compound & symmetry & case & experiment & method & remark & calculated band gap [eV] \\
\hline
ordered Si$_{0.5}$Ge$_{0.5}$S$_{2}$ & I$\bar{4}$, No. 82 & -2% isotropic strain within the (100) plane & - & HSE & - & 3.7 \\
Rb4HfS4 & I-42m & - & - & evGW@r²SCAN & - & 5.0 \\
gamma-SeO2 & Pmc21 & - & - & r²SCAN+D3(BJ) & - & 4.0 \\
Mn$_{3}$Ta$_{5}$ & P4/mmm, No. 123 & - & - & WC & - & 0.0 \\
K$_{2}$NbCl$_{2}$Br$_{4}$ & C2/m, No. 12 & - & - & MS-B86bl & - & 0.0 \\
Ir7Pb & Fm-3m & - & - & HSEsol & - & 0.0 \\
Ge2SeTe & Pmn21 & -1.2% biaxial strain in the (010) plane & - & GW (G0W0 from HSE06) & - & 0.5 \\
Cd5Hg3S8 & P3m1 & P3m1 order with 12% unlike pairs & - & LDA & doubtful: the gap is so narrow that the bands may be crossed or inverted & 0.1 \\
C$_{22}$H$_{10}$Cl$_{4}$N$_{2}$ & P$\bar{1}$, No. 2 & pressurized to 6 GPa & - & GW (G0W0 from r²SCAN) & - & 2.7 \\
Rh$_{2}$NiCuAl$_{4}$ & Amm2, No. 38 & pressurized to 10 GPa & - & HSE & - & 0.0 \\
barium zirconium selenide (BaZrSe$_{3}$) & I4/mcm, No. 140 & - & - & GGA-PBEsol & - & 0.5 \\
Mg$_{2}$SiS$_{4}$ & P$\bar{3}$m1, No. 164 & +1% [11$\bar{2}$0] uniaxial strain & - & HSE & - & 3.3 \\
MgCo$_{2}$ & Fd$\bar{3}$m, No. 227 & - & - & LAK & - & 0.0 \\
RuPt & P4/mmm, No. 123 & sheared by +2.25% between the [001] and [100] axes & - & r²SCAN-L & - & 0.0 \\
WCo$_{2}$Pt & I4/mmm, No. 139 & pressurized to 5 GPa & - & vdW-DF2 & - & 0.0 \\
SrMg6Al2 & P4/mmm & - & - & GGA-PBEsol & - & 0.0 \\
Sb2O3 & P63mc & - & Sb2O3 (phase not stated): band gap 4.2 eV & HSE & - & 1.6 \\
C6H18AlCl3N2 & Pnma & +2% [100] uniaxial strain, lateral dimensions fixed & - & B1WC & - & 7.3 \\
Ac2NOCl & P3m1 & - & - & PBEsol+SOC & - & 1.4 \\
NiAgPd$_{2}$In$_{2}$ & P3m1, No. 156 & - & - & LDA & - & 0.0 \\
PI5 & P4/nmm & at 8 GPa & - & HSE06+D3(BJ) & - & 0.0 \\
C$_{14}$H$_{18}$Ag$_{2}$Cl$_{4}$N$_{2}$ & C2/m, No. 12 & - & - & HISS & - & 1.4 \\
CdGeS$_{2}$ & P4/mmm, No. 123 & - & - & HSE & - & 0.0 \\
AuAgGa$_{2}$ & Cmcm, No. 63 & - & - & HSE & - & 0.0 \\
AgCdGaTe$_{3}$ & Cm, No. 8 & ordering with Cm symmetry, 57% of pairs unlike & - & HSE & - & 0.7 \\
CoNi$_{3}$Cu$_{4}$ & R3m, No. 160 & - & - & GGA-PBEsol & - & 0.0 \\
InN & P42/mnm & - & InN (P63mc): band gap 0.7 eV (300 K, direct) & HSEsol & - & 0.7 \\
Ba$_{2}$ScMoO$_{6}$ & C2/m, No. 12 & cell parameters taken from Ca$_{2}$ScMoO$_{6}$ & - & LDA & - & 0.0 \\
VSn$_{2}$ & I4/mcm, No. 140 & - & - & r²SCAN & - & 0.0 \\
TiV$_{3}$In$_{2}$Ge$_{2}$ & P3m1, No. 156 & - & - & HSE & - & 0.0 \\
Cd$_{4}$ZnGaN$_{2}$ & P$\bar{6}$m2, No. 187 & cell parameters taken from Co$_{4}$ZnGaN$_{2}$ & - & MS0 & - & 0.0 \\
CaPt$_{2}$GaPb & P4/nmm, No. 129 & -2.4% isotropic strain within the (001) plane & - & optB88-vdW & - & 0.0 \\